| Crystal | Space group | System | Method | Remark | Result |
|---|---|---|---|---|---|
| HfOs | Pm-3m | +1% biaxial strain in the (111) plane | DFT-PBE | - | calculated band gap 0.0 eV |
| CdSn3O4 | P4/mmm | - | DFT-PBE | - | lattice constant a 3.547 Å; density 6.778 g/cm³ |
| cubic C4VZr3 | Pm-3m | - | DFT-PBEsol | - | volume 12 Å³ per atom |
| NaAuF4 | I4/mcm | - | PBE+D3(BJ) | doubtful | mean electron effective mass 2.30 electron masses |
| GeSi7C8 | Pm | on the lattice of SnSi7C8 | HSE06@PBE | - | calculated smallest direct gap 3.078 eV |
| Cs2K3NaO2Te | P-4m2 | - | DFT-PBEsol | - | formation energy -1.0 eV per atom |
| PdPtNi2 | R-3m | - | EAM (force field) | - | bulk modulus 178 GPa |
| CuZn2O3 | I-4m2 | - | MACE-MPA-0 (machine-learned potential) | - | elastic constant C44 45.27 GPa; Poisson's ratio (Hill average) 0.400; longitudinal speed of sound in a polycrystal 5.312 km/s; transverse speed of sound in a polycrystal 2.170 km/s; elastic Debye temperature 316.9 K |